According to DFT-r2SCAN, Mn5Ni (Amm2) has a bulk modulus K of 95 GPa.